Simulation summary

We ran MACE-MPA-0 (machine-learned potential) on Ti4VCN4 (R3m, no. 160) (-0.5% uniaxial strain along [0001]) and found that its strain energy is 0.258 meV atom⁻¹ and its σ (uniaxial, tension positive) is -1.758 GPa. We ran DFT (PBEsol) on Mg4ZnO5 (I4/m) (-2% biaxial strain in the (001) plane) and found that its strain energy is 8.352 meV atom⁻¹ and its mean in-plane stress (negative in compression) is -7.253 GPa.